Calculated properties

Calculations on orthorhombic CaPdGa$_4$ (Cmcm) with r²SCAN yield a volume-normalised absorption cross-section of a small spherical particle in water over 400–700 nm of 14 μm²/μm³ and a volume-normalised absorption cross-section of a small spherical particle in water over 700–1350 nm of 3.4 μm²/μm³.
Calculations on PbIrBr6 (C2/m) with r2SCAN+rVV10 yield a volume-normalised absorption cross-section of a small spherical particle in water over 400–700 nm of 3.8 μm²/μm³ and a volume-normalised absorption cross-section of a small spherical particle in water over 700–1350 nm of 3.6 μm²/μm³.
With r²SCAN, we obtain for hexagonal CaAgTl (P$\bar{6}$m2) a volume-normalised absorption cross-section of a small spherical particle in water over 400–700 nm of 29 μm²/μm³ and a volume-normalised absorption cross-section of a small spherical particle in water over 700–1350 nm of 6.2 μm²/μm³.
With r²SCAN, we obtain for WPd6Ga (P4/mmm) a volume-normalised absorption cross-section of a small spherical particle in water over 400–700 nm of 9.3 μm²/μm³ and a volume-normalised absorption cross-section of a small spherical particle in water over 700–1350 nm of 2.8 μm²/μm³.
With r²SCAN, we obtain for tetragonal Ni$_3$Pt (I4/mmm) a volume-normalised absorption cross-section of a small spherical particle in water over 400–700 nm of 13 μm²/μm³ and a volume-normalised absorption cross-section of a small spherical particle in water over 700–1350 nm of 3.2 μm²/μm³.
With r²SCAN, we obtain for tetragonal Ce$_2$PbH$_2$ (I4/mmm) a volume-normalised absorption cross-section of a small spherical particle in water over 400–700 nm of 15 μm²/μm³ and a volume-normalised absorption cross-section of a small spherical particle in water over 700–1350 nm of 5.0 μm²/μm³.
With r²SCAN, we obtain for orthorhombic Sr$_2$IrPdIn$_4$ (Amm2) a volume-normalised absorption cross-section of a small spherical particle in water over 400–700 nm of 20 μm²/μm³ and a volume-normalised absorption cross-section of a small spherical particle in water over 700–1350 nm of 6.2 μm²/μm³.
Calculations on tetragonal HfPdAg (I4mm) with r²SCAN yield a volume-normalised absorption cross-section of a small spherical particle in water over 400–700 nm of 13 μm²/μm³ and a volume-normalised absorption cross-section of a small spherical particle in water over 700–1350 nm of 7.0 μm²/μm³.
Calculations on hexagonal Sc$_2$Pd$_3$Ag$_3$ (P6$_3$/mmc) with r²SCAN yield a volume-normalised absorption cross-section of a small spherical particle in water over 400–700 nm of 13 μm²/μm³ and a volume-normalised absorption cross-section of a small spherical particle in water over 700–1350 nm of 4.5 μm²/μm³.
Calculations on hexagonal LaNi$_2$Al (P6$_3$/mmc) with r²SCAN yield a volume-normalised absorption cross-section of a small spherical particle in water over 400–700 nm of 19 μm²/μm³ and a volume-normalised absorption cross-section of a small spherical particle in water over 700–1350 nm of 6.0 μm²/μm³.
With r²SCAN, we obtain for rhombohedral Sc$_3$ZrAu$_4$ (R$\bar{3}$m) a volume-normalised absorption cross-section of a small spherical particle in water over 400–700 nm of 25 μm²/μm³ and a volume-normalised absorption cross-section of a small spherical particle in water over 700–1350 nm of 8.4 μm²/μm³.
Calculations on tetragonal Ir$_3$AuZn$_4$ (I4/mmm) with r²SCAN yield a volume-normalised absorption cross-section of a small spherical particle in water over 400–700 nm of 18 μm²/μm³ and a volume-normalised absorption cross-section of a small spherical particle in water over 700–1350 nm of 5.4 μm²/μm³.
With r²SCAN, we obtain for rhombohedral Ca$_3$Pt$_6$SiB$_2$ (R$\bar{3}$m) a volume-normalised absorption cross-section of a small spherical particle in water over 400–700 nm of 22 μm²/μm³ and a volume-normalised absorption cross-section of a small spherical particle in water over 700–1350 nm of 5.7 μm²/μm³.
Calculations on Mg4Al3 (C2/m) with r²SCAN yield a volume-normalised absorption cross-section of a small spherical particle in water over 400–700 nm of 4.3 μm²/μm³ and a volume-normalised absorption cross-section of a small spherical particle in water over 700–1350 nm of 1.7 μm²/μm³.
Calculations on tetragonal Zn$_3$Al (P4/mmm) with r²SCAN yield a volume-normalised absorption cross-section of a small spherical particle in water over 400–700 nm of 6.2 μm²/μm³ and a volume-normalised absorption cross-section of a small spherical particle in water over 700–1350 nm of 0.48 μm²/μm³.
With r²SCAN, we obtain for rhombohedral Sc$_4$C$_2$O (R$\bar{3}$m) a volume-normalised absorption cross-section of a small spherical particle in water over 400–700 nm of 15 μm²/μm³ and a volume-normalised absorption cross-section of a small spherical particle in water over 700–1350 nm of 12 μm²/μm³.